Computed values

Ta (Fm-3m) by MS2 (remark: doubtful: it includes the strain energy of another functional's geometry) → energy difference ΔE with respect to the P42/mnm phase 262.4 meV/atom
wurtzite ZnO (P63mc) by GGA-PBE → energy difference ΔE with respect to the P42/mnm phase -23.08 meV/atom